Calculated properties

| compound | symmetry | system | method | remark | result |
|---|---|---|---|---|---|
| cubic CdMg3Te4 | P-43m | Cu(Cd) defect, chemically ordered alloy | DD-RSH-CAM | a charge may not be stable; this method missed its lab check on levels | 300 K emission peak width (FWHM) for capture of a CBM electron by the 0 charge state 0.27 eV |
| trigonal Al3Ni2 | P-3m1 | Zr diffusing by the vacancy mechanism, Ni-site substitutional–vacancy pair, vacancy also on the Ni site | r²SCAN | not checked against measurements; an upper bound; activation energies built on it missed their lab check | migration energy in the (001) plane 2.59 eV; upper-bound activation energy for migration in three dimensions 2.73 eV; highest saddle-point energy for solute jumps, relative to the most stable solute–vacancy pair 1.39 eV |
| amorphous indium gallium oxide with an atomic In:Ga ratio of 1:2 | - | Ga atom (bonded to 5 O; to 4 O without the defect; 3.98 Å from the defect) at an O vacancy (charge 0; the missing O was bonded to 3 Ga; nearest metals Ga at 1.4 Å, Ga at 1.6 Å, Ga at 2.3 Å, In at 3.2 Å and In at 3.7 Å) | r²SCAN | such values missed their lab check; a learned potential made the glass; includes a lasting rearrangement of the glass; the sign means little, as η is near 1 | ⁷¹Ga quadrupole coupling constant (C_Q) 19.0 MHz; quadrupolar asymmetry 0.91 |
| reaction Hf(NH2)CpCl* → HfCpCl* + NH2* on Hf/N-terminated HfN(100) | - | - | rev-vdW-DF2 | this method missed its lab check | intrinsic activation energy of the surface step, from the adsorbed reactant 1.00 eV |